1. B3 AlAs, (001) biaxial strain, ε = -3%: GLLB-SC theoretical E_gap 2.2 eV [experiment: unstrained AlAs (F-43m): band gap = 2.16 eV (298 K)]
2. ScSbSTe2, sheet: PBE (remark: doubtful) ionization potential 4.5 eV
3. HfZrTiN3 (space group Imm2, orthorhombic): PBEsol longest N bond length in the first coordination shell 2.282 Å
4. CrTaN2 (space group R-3m, rhombohedral), lattice fixed to that of CrMoN2: PBEsol DOS within ~0.2 eV of E_F 0.522 states/eV per atom, mean Fermi speed 4.778 10⁵ m/s, spin polarization P close to the Fermi level 19.31 %, largest on-site spin moment 2.169 μB
5. AuBe5-type HfNi5: LAK (remark: doubtful) magnetization M 0.3 μB/atom
6. BaZrO2Cl2 (space group P4mm, tetragonal): PET-OMat-S (machine-learned potential) (remark: doubtful: it relaxed to a cell whose proportions differ from the given one's by over 8%) cell volume per atom 21 Å³/atom
7. CrFeNi2 (space group Pmmm, orthorhombic), (001) biaxial strain, ε = -0.8%: PBE unit cell dimension a 2.493 Å, b 3.607 Å, lattice parameter c 4.988 Å, density 8.338 g cm⁻³, average nearest-neighbor distance ⟨d_NN⟩ 2.490 Å, shortest Ni–X distance (X in the first shell) 2.487 Å
8. CaCrCl5 (space group C2/c, monoclinic), FM state: PBE magnetization M 0.4 μB/atom
9. HfTi5N6 (space group P-31m, trigonal): MACE-MPA-0 (machine-learned potential) formation enthalpy -1.5 eV/atom
10. PbSb2O6-type CaSb2O6 (space group P-31m, trigonal): GW (G₀W₀@PBE) theoretical lowest direct bandgap 5.188 eV
11. MgGeO2 (space group Amm2, orthorhombic), P = 5 GPa: PET-OMat-S (machine-learned potential) cell volume per atom 11 Å³/atom
12. WMo2Al (space group Ama2, orthorhombic), uniaxial [001] strain of -1.2%: EAM (force field) E_strain 1.988 meV/atom, σ_uniaxial (tensile > 0) -3.176 GPa
13. In2PI (space group P3m1, trigonal), P = 6 GPa: PBE+D3(BJ) theoretical E_gap 0.0 eV
14. NaH2As3O9 (space group P-1, triclinic), (001) biaxial strain, ε = -1%: PBEsol E_strain 0.963 meV/atom, average of the two in-plane principal stresses (tension taken as positive) -1.025 GPa
15. ordered Ti0.5Zr0.5C (space group P4/mmm, tetragonal): r2SCAN DOS within ~0.2 eV of E_F 0.131 states/eV per atom, arithmetic mean of the Voigt and Reuss shear moduli 176.0 GPa, polycrystalline Young's modulus (Hill) 423.6 GPa, C11 467.7 GPa, C12 129.4 GPa, C13 113.2 GPa
16. Cs2RbFeF5 (space group P4/mbm): PBE+U cell volume per atom 24 Å³/atom